Calculated properties

Task: estimate the rev-vdW-DF2 result for orthorhombic Al₆Ru₃Ti (Amm2, No. 38) (at a pressure of 10 GPa).
Answer: average DOS within approximately ±0.2 eV of the Fermi level 0.395 states/eV per atom